According to LAK on r2SCAN geometries, an In atom (bonded to 6 O; 3.51 Å from the defect) at an O vacancy holding one H (charge +1; as H on metal; the missing O was bonded to 3 In and 1 Zn; nearest metals In at 2.1 Å, In at 2.2 Å, Zn at 2.2 Å, In at 2.4 Å and Ga at 2.9 Å) in amorphous In-Ga-Zn-O (In:Ga:Zn = 3:1:1) (remark: such values missed their lab check, which had only other elements; a learned potential made the glass) has a ¹¹⁵In nuclear quadrupole coupling constant (C_Q) of -188 MHz.